Crystal  Space group  System  Functional  Remark  Result
HfTiWN3  P3m1, trigonal  -  PET-MAD-S 1.6 (machine-learned potential)  doubtful: it relaxed to a cell whose proportions differ from the given one's by over 8%  second-order elastic constant C44 155.2 GPa; polycrystalline Poisson's ratio ν (Hill average) 0.356; polycrystalline longitudinal elastic wave velocity vl 5.107 km s⁻¹; S-wave velocity of the polycrystalline material 2.412 km s⁻¹; Debye temperature (elastic) 369.1 K
ZrHf2Nb2N5  Imm2, orthorhombic  at the lattice parameters of ZrTi2Nb2N5  PBE  -  average DOS within approximately ±0.2 eV of the Fermi level 0.363 states/eV per atom
Pt6GeSi2  P-62m, hexagonal  -  AM05  -  average DOS within approximately ±0.2 eV of the Fermi level 0.222 states/eV per atom
YLuO3  P3m1, trigonal  +1.2% biaxial strain parallel to (0001)  revTPSS  -  atomic volume 13.1 A^3/atom
Sr2VPtO6  P4/mmm, tetragonal  -  LAK  -  magnetic moment per atom 0.05 Bohr magnetons per atom
W2Mo2S3Te5  Pm, monoclinic  -  GW (G0W0@PBE)  -  calculated lowest direct band-gap energy E_dir 1.429 eV
TaNb3As2Bi2  Cm  -4.5% biaxial strain in the (010) plane  PBE0  -  calculated energy gap 0.00 eV
V2MnFe  P4/mmm, tetragonal  -  PBEsol  -  atomic volume 11.4 A^3/atom